Crystal & Symmetry & Functional & Electronic permittivity & Lowest optical vibration at Γ [cm⁻¹] & Highest vibration at Γ, with the longitudinal shift [cm⁻¹] \\
\hline
Ba2LuTaO6 & Fm-3m & r2SCAN & 4.35 & -7 & 825 \\
LuNaO2 & #141 & r2SCAN & 3.56 & 91 & 577 \\